ZrTiTa2Si8 (space group Pmm2), Nb substituting for Ta (site 2 of 2), 1 in 8 by PET-MAD-S 1.6 (machine-learned potential) → substitution energy -0.40 eV
Pt<sub>9</sub>ZrMg<sub>2</sub> (space group P4/mmm, No. 123), Zn substitutional on Pt (ZnPt) (site 1 of 4), sublattice concentration 1/18 by TM (remark: doubtful: it includes the strain energy of another functional's geometry) → substitution energy 0.28 eV
ZnAu<sub>2</sub>Mg<sub>4</sub> (space group R-3m, No. 166), In substitutional on Zn (InZn), sublattice concentration 1/7 by HSE → substitution energy 0.18 eV
WTaGe (space group P31m, No. 157), Ti substitutional on Ta (TiTa), sublattice concentration 1/9 by HSE → substitution energy -0.38 eV
scheelite-type VScO<sub>4</sub>, Re substitutional on vanadium (Re<sub>V</sub>), sublattice concentration 1/8 by vdW-DF (remark: doubtful: it includes the strain energy of another functional's geometry) → substitution energy 4.26 eV
WTa<sub>5</sub>C<sub>6</sub> (space group C2/m, No. 12), Ge substitutional on C (GeC) (next to 4 Ta and 2 W), sublattice concentration 1/18 by MACE-MPA-0 (machine-learned potential) → substitution energy 2.57 eV
MgCaLi<sub>2</sub>Cl<sub>6</sub> (space group R3, No. 146), Sc substitutional on Ca (ScCa), sublattice concentration 1/4 by r²SCAN+rVV10 (remark: doubtful: the run may have ended in a false, metastable or unconverged electronic or spin state) → substitution energy 2.12 eV
Au<sub>2</sub>Ca<sub>2</sub>PSb (space group P3m1, No. 156), Bi substitutional on Sb (BiSb), sublattice concentration 1/9 by GGA-PBEsol → substitution energy 0.66 eV
Mo<sub>3</sub>NbTi<sub>2</sub>N<sub>6</sub> (space group R3, No. 146), W substitutional on Ti (WTi) (site 1 of 2), sublattice concentration 1/8 by PET-MAD-S 1.6 (machine-learned potential) → substitution energy 2.71 eV
ReMo<sub>2</sub>NbS<sub>8</sub> (space group Pmm2, No. 25), Se substitutional on S (SeS) (next to 1 Mo and 2 Re), sublattice concentration 1/16 by rev-vdW-DF2 (remark: doubtful: it includes the strain energy of another functional's geometry) → substitution energy 0.52 eV
ZnCd<sub>2</sub>Se<sub>3</sub> (space group Imm2, No. 44), As substitutional on Se (AsSe) (next to 2 Cd and 2 Zn), sublattice concentration 1/15 by BEEF-vdW (remark: doubtful: it includes the strain energy of another functional's geometry) → substitution energy 2.01 eV
Tb2NiAs2 (space group P63/mmc), Co substituting for Ni, 1 in 6 by r²SCAN → substitution energy 0.94 eV
CuAl2-type FeGe<sub>2</sub>, Mo substitutional on Ge (MoGe), sublattice concentration 1/16 by GGA-PBEsol → substitution energy 0.97 eV
CaZn2GaAl (space group I-4m2), Cd substituting for Zn, 1 in 10 by MACE-MPA-0 (machine-learned potential) → substitution energy 0.39 eV
In3Sn3Se8 (space group R-3m), Te substituting for Se (next to 1 In and 3 Sn), 1 in 16 by PET-OMAD-S (machine-learned potential) → substitution energy 0.50 eV
Y4PtAl3 (space group Pmm2), Ir substituting for Pt, 1 in 4 by GGA-PBEsol → substitution energy 0.77 eV
2H delafossite AlAgO<sub>2</sub>, Pb substitutional on Ag (PbAg), sublattice concentration 1/8 by rev-vdW-DF2 (remark: doubtful: it includes the strain energy of another functional's geometry) → substitution energy 0.54 eV
NbTa<sub>4</sub>Hf<sub>3</sub>C<sub>8</sub> (space group P2/m, No. 10), Sc substitutional on Ta (ScTa) (site 1 of 3), sublattice concentration 1/8 by HSE (remark: doubtful: it includes the strain energy of another functional's geometry) → substitution energy -0.31 eV
ScLiK<sub>2</sub>Cl<sub>6</sub> (space group I4/m, No. 87), Ba substitutional on K (BaK), sublattice concentration 1/10 by r²SCAN → substitution energy -0.62 eV
Mo<sub>5</sub>Ta<sub>4</sub> (space group I4/mmm, No. 139), Zr substitutional on Ta (ZrTa), sublattice concentration 1/12 by r²SCAN+SOC (remark: doubtful: it includes the strain energy of another functional's geometry) → substitution energy 0.70 eV
Pd<sub>4</sub>LaCa<sub>3</sub> (space group P4/mmm, No. 123), Ba substitutional on La (BaLa), sublattice concentration 1/4 by PET-MAD-S 1.6 (machine-learned potential) → substitution energy 0.71 eV
GaInSc<sub>2</sub>N<sub>4</sub> (space group Pmmm, No. 47), C substitutional on N (CN) (next to 2 Ga and 4 Sc), sublattice concentration 1/16 by PET-OMat-S (machine-learned potential) → substitution energy 3.41 eV
NbSi<sub>2</sub>C<sub>3</sub> (space group Cm, No. 8), B substitutional on C (BC) (next to 2 Nb and 2 Si), sublattice concentration 1/15 by DFT-LDA (remark: doubtful: it includes the strain energy of another functional's geometry) → substitution energy 0.57 eV
orthorhombic perovskite TiBaO<sub>3</sub>, S substitutional on O (SO) (next to 2 Ti), sublattice concentration 1/24 by MACE-MPA-0 (machine-learned potential) → substitution energy 3.80 eV
Ir<sub>3</sub>Sr<sub>2</sub>O<sub>8</sub> (space group C2/m, No. 12), S substitutional on O (SO) (site 3 of 3), sublattice concentration 1/16 by MACE-MPA-0 (machine-learned potential) → substitution energy 1.88 eV
Ga<sub>5</sub>N<sub>4</sub>As (space group R3m, No. 160), C substitutional on N (CN) (site 2 of 4), sublattice concentration 1/16 by r²SCAN+SOC (remark: doubtful) → substitution energy 1.17 eV
Sn<sub>3</sub>Cu<sub>10</sub> (space group P6<sub>3</sub>/m, No. 176), Pb substitutional on Sn (PbSn), sublattice concentration 1/6 by HSE (remark: doubtful: it includes the strain energy of another functional's geometry) → substitution energy 0.68 eV
Zr<sub>2</sub>Hf<sub>3</sub>S<sub>9</sub>Se (space group P3m1, No. 156), Cl substitutional on S (ClS) (site 7 of 9), sublattice concentration 1/27 by r²SCAN+D3(BJ) → substitution energy 0.08 eV
NiAu2In (space group P4/mmm), Cu substituting for Au, 1 in 16 by r²SCAN → substitution energy 0.06 eV
CdMg<sub>2</sub>S<sub>2</sub>Se (space group Cmc2<sub>1</sub>, No. 36), Sb substitutional on Mg (SbMg), sublattice concentration 1/12 by GGA-PBEsol → substitution energy 3.99 eV
Hf6FeIn2 (space group P-62m), Zn substituting for In, 1 in 6 by r²SCAN (remark: doubtful) → substitution energy 0.43 eV
CuBaAs (space group P2<sub>1</sub>3, No. 198), La substitutional on Ba (LaBa), sublattice concentration 1/16 by GGA-PBEsol → substitution energy 0.28 eV